crystal & space group & method & result \\
\hline
BaAuSiGe2 & I4mm & HSE06 & D(E) averaged from about 0.2 eV below to about 0.2 eV above E$_F$ 0.194 states/eV per atom \\
MgTiTeO$_6$ & No. 149 & HSEsol & mean atomic volume 10.9 Å³ per atom \\